Crystal & Space group & measured & Theory & Energy of formation [eV per atom] \\
\hline
AlCu3 & Pmmn, orthorhombic & AlCu3 (phase not stated): formation enthalpy = -16.8 kcal/mol (298 K) & r²SCAN & -0.20 \\